{"compound": "BeP2(211) slab", "space_group": "I41/amd, tetragonal", "method": "r2SCAN+rVV10", "surface energy [J/m2]": 1.1}
{"compound": "ScGa3N4", "space_group": "Cm", "system": "temperature: 300, mass of: Sc, mass: 88.9", "method": "Boltzmann equation in r2SCAN, with Sc's mass set to 88.9", "mean lattice thermal conductivity at 300 K by the Boltzmann equation in r2SCAN, with one element's mass changed [W/(m K)]": 71.36, "lattice thermal conductivity in its best direction at 300 K by the Boltzmann equation in r2SCAN, with one element's mass changed [W/(m K)]": 87.37, "lattice thermal conductivity in its worst direction at 300 K by the Boltzmann equation in r2SCAN, with one element's mass changed [W/(m K)]": 60.23, "ratio of the best direction's lattice thermal conductivity to the worst's at 300 K by the Boltzmann equation in r2SCAN, with one element's mass changed": 1.45, "mean lattice thermal conductivity with one isotope of each element at 300 K by the Boltzmann equation in r2SCAN, with one element's mass changed [W/(m K)]": 76.91, "mean width of the phonons, as a share of their frequency, at 300 K by the Boltzmann equation in r2SCAN, with one element's mass changed [%]": 0.40}
{"compound": "clinopyroxene MnSrGe2O6", "method": "HSE06, on the structure from r2SCAN+U, of the electrons alone, at long wavelengths", "birefringence": 0.040, "refractive index": 1.811}
{"compound": "warwickite-type MgScO4B", "method": "QSGW with the vertex", "band gap by QSGW with the vertex [eV]": 8.74, "least direct gap by QSGW with the vertex [eV]": 8.74}
{"compound": "D03 GaFe3", "method": "OFR2", "density [g/cm³]": 8.52, "states at Fermi level [per eV per atom]": 0.91}
{"compound": "IrYO4", "space_group": "P21/c, monoclinic", "method": "DFT-r2SCAN", "density [g/cm³]": 7.88, "energy above competing phases [meV/atom]": 11, "cohesive energy [eV/atom]": 5.87}
{"compound": "AlInTe3", "space_group": "Cc, monoclinic", "method": "DFT-HSE06", "formation energy [eV/atom]": -0.5}
{"compound": "Bi2La4O", "space_group": "I4/mmm, tetragonal", "method": "r2SCAN+rVV10", "net magnetic moment [μB/atom]": 0.0}
{"compound": "BaNi2Sc8O15", "space_group": "Cmc21", "method": "r2SCAN+U", "shear modulus [GPa]": 77, "Young's modulus [GPa]": 198}
{"compound": "TaRbO3", "space_group": "R3m, rhombohedral", "method": "DFT-r2SCAN", "formation energy [eV/atom]": -2.8}
{"compound": "La3SbO7(201) slab", "space_group": "Cmcm, orthorhombic", "method": "DFT-r2SCAN", "surface energy [J/m2]": 1.3}
{"compound": "SnHgAs2", "space_group": "I-42d, tetragonal", "method": "HSE06+D3", "formation energy [eV/atom]": 0.0}
{"compound": "HgZn4S5", "space_group": "R3m", "method": "AMSET without the carriers' screening of phonons (r2SCAN's bands fitted to HSE06's, with spin-orbit coupling)", "share of polar phonons in the pure crystal's scattering of holes at 600 K [%]": 91, "ratio of the best axis's peak power factor with holes at 600 K by AMSET to the worst axis's at that doping": 141.8, "peak power factor with holes at 600 K by AMSET along the best axis [μW/(cm K²)]": 7.4, "conductivity with 10¹⁹ holes per cm³ at 600 K by AMSET [S/cm]": 5, "mobility with 10¹⁹ holes per cm³ at 600 K by AMSET [cm²/(V s)]": 3}
{"compound": "SrCo2(PO4)2", "space_group": "P-3", "method": "r2SCAN+U", "bulk modulus [GPa]": 87}
{"compound": "GeMoO4(101) slab", "space_group": "I41md, tetragonal", "method": "DFT-r2SCAN", "surface energy [J/m2]": 0.9}
{"compound": "In7AlP8", "space_group": "F-43m", "method": "r2SCAN+rVV10", "density [g/cm³]": 4.52, "energy above competing phases [meV/atom]": 9, "cohesive energy [eV/atom]": 3.56}